DFT results

Compound & Space group & System & Method & Result \\
\hline
HgZn4S3Te2 & Cm & (010) surface, 6.1 Å film & GGA-PBEsol & VBM depth below vacuum 5.58 eV \\
LiIrBi2O6 & R3 & Si substituting for Bi (site 2 of 2), 1 in 6 & r²SCAN & ΔE_sub -2.40 eV \\
orthorhombic Pd3AuIn (100) surface & Cmcm & film 6.9 angstroms in thickness & GGA-PBEsol & E_vac − EF 4.99 eV \\
PtPd6Au2 & C2/m & (001) surface, 15.8 Å film & HSE & DOS within ~0.2 eV of EF 0.978 states/eV per atom \\